Computed values

Crystal & Case & Functional & Remark & ²H NMR quadrupolar coupling parameter C_Q [MHz] & EFG tensor asymmetry \\
\hline
a-InGaZnO$_{4}$ model prepared by cooling at 270 K/ps & H atom (of a hydroxyl; nearest O at 1.001 and 1.74 Å; its O has Ga at 1.88 Å (which has 4 O), In at 2.24 Å (6 O), Zn at 2.25 Å (5 O)) at interstitial H (charge +1; as a hydroxyl; nearest metals Ga at 2.3 Å, Ga at 2.7 Å, Zn at 2.7 Å, In at 2.8 Å and Zn at 3.0 Å) & HSE06 on r²SCAN geometries & such values missed their lab check, which had only other elements; a learned potential made the glass & 0.195 & 0.10 \\
amorphous indium zinc oxide with an atomic In:Zn ratio of 1:1 & H atom (neighbours Zn at 1.67 Å (which has 3 O), In at 1.84 Å (4 O); nearest O at 2.73 and 2.84 Å) at interstitial H (charge -1; as H on metal; nearest metals Zn at 1.7 Å, In at 1.8 Å, In at 3.1 Å, Zn at 3.1 Å and In at 3.3 Å) & r²SCAN & such values missed their lab check, which had only other elements; a learned potential made the glass; usually not the lowest form at this charge; includes a lasting rearrangement of the glass & 0.082 & 0.13 \\
amorphous indium gallium oxide with an atomic In:Ga ratio of 2:1 & H atom (neighbours In at 1.91 Å (which has 4 O), In at 1.93 Å (6 O); nearest O at 2.54 and 2.57 Å) at interstitial H (charge -1; as H on metal; nearest metals In at 1.9 Å, In at 1.9 Å, Ga at 2.5 Å, Ga at 2.6 Å and In at 3.2 Å) & LAK on r²SCAN geometries & such values missed their lab check, which had only other elements; a learned potential made the glass; usually not the lowest form at this charge; includes a lasting rearrangement of the glass & 0.036 & 0.75 \\
amorphous In-Ga-Zn oxide (In:Ga:Zn = 3:1:2) & H atom (neighbours In at 1.82 Å (which has 5 O), In at 1.97 Å (4 O); nearest O at 2.63 and 2.90 Å) at an O vacancy holding two H (charge 0; as two H on metals; the missing O was bonded to 4 In; nearest metals In at 1.9 Å, In at 2.2 Å, In at 2.4 Å, In at 2.4 Å and Ga at 3.4 Å) & HSE06 on r²SCAN geometries & such values missed their lab check, which had only other elements; a learned potential made the glass & 0.068 & 0.11 \\